DFT results

At the r2SCAN+U+rVV10 level, PbMnO3 (P2/c) shows a calculated band gap including spin-orbit coupling of 0.00 eV.

At the DFT (r2SCAN) level, HfTa2Si2 (P4/mbm) shows a real part of the dielectric function at 633 nm of 3.2 and an imaginary part of the dielectric constant at a wavelength of 633 nm of 25.

At the r2SCAN+rVV10 level, KVS3 (P2_1/m) shows a DOS at E_F of 0.060 per eV per atom.

According to r2SCAN+rVV10, Ba3As2O (Pbam) has an O 2p PDOS per atom integrated over occupied states of 5.3 and an oxygen 2p band centre (filled states only, valence band top at zero) of -2.76 eV.

At the DFT (r2SCAN) level, La2Cu2SnGe (P-6m2) shows a G-modulus of 43.0 GPa, a Young's modulus (Y) of 109 GPa, a Poisson's ratio ν of 0.26, a volumetric mass density of 6.98 g/cm^3, a bulk modulus (K) of 74.3 GPa and a universal anisotropy index A^U of 0.27.

According to r2SCAN+rVV10, Rb3Y2NpSe6 (C2/m) has an E_form of -2.0 eV per atom.

According to DFT (r2SCAN), ScNbGaC (P-6m2) has an atomic volume of 15 A^3/atom.

According to r2SCAN+rVV10, TbNpPo4 (Imm2) has an E_form of -1.0 eV per atom.

According to r2SCAN+rVV10, TlCeS2 (R-3m) has an electron mass m* in the basal (ab) plane of 4.8 m₀ and an effective electron mass in the c direction of 6.1 m₀.

According to DFT (r2SCAN), GdCoAl4Si2 (P4/mmm) has a ⟨q_Bader⟩(Gd) of 1.52 e, a ⟨q_Bader⟩(Co) of -4.29 e, a ⟨q_Bader⟩(Al) of 1.71 e and a ⟨q_Bader⟩(Si) of -2.04 e.

At the DFT (r2SCAN) level, ScTiC2 (P6_3/mmc) shows a VLT (10 nm film) of 35 %, a width of the hyperbolic region of 0.00 eV and an average imaginary part of the interband relative permittivity (800–2500 nm) of 7.0.

According to DFT (r2SCAN), CaCo2Ga (P6_3/mmc) has a wavelength of the dip in reflectivity of 490 nm and a reflectivity at the dip of 46 %.